Calculated properties

Calculations on In2TiF6 (C2/m, no. 12) with GGA-PBEsol yield a ΔH_f of -2.63 eV atom⁻¹.
With GGA-PBEsol, we obtain for InB5P3Sb3 (P3m1) a ΔH_f of 0.11 eV atom⁻¹.
Calculations on Hf3Ru4Ge4 (Immm, no. 71) with PET-OMat-S (machine-learned potential) yield a ΔH_f of -0.53 eV atom⁻¹.
Calculations on Sc6GaSi (P-6m2) with TM yield a ΔH_f of -0.39 eV atom⁻¹.
Calculations on MgAg2SiSSe3 (Cm, no. 8) with r²SCAN yield a ΔH_f of -0.64 eV atom⁻¹.
Calculations on ZrAuAl (Pnma, no. 62) with r²SCAN yield a ΔH_f of -0.70 eV atom⁻¹.
Calculations on YTiGe (P4/nmm, no. 129) with r²SCAN+SOC (remark: doubtful: it includes the strain energy of another functional's geometry) yield a ΔH_f of -0.80 eV atom⁻¹.
With PET-OMAD-S (machine-learned potential), we obtain for Hg7S2Te5 (R3m, no. 160) a ΔH_f of -0.12 eV atom⁻¹.
Calculations on HgSnSe (P4/nmm, no. 129) with GGA-PBEsol yield a ΔH_f of -0.29 eV atom⁻¹.
Calculations on HfNbSnS6 (P-31m) with r²SCAN+D3(BJ) yield a ΔH_f of -1.16 eV atom⁻¹.
With MACE-MPA-0 (machine-learned potential), we obtain for Cd2Hg2SeTe3 (Amm2, no. 38) a ΔH_f of -0.35 eV atom⁻¹.
Calculations on V3MoN2 (P3m1) with r²SCAN yield a ΔH_f of -0.81 eV atom⁻¹.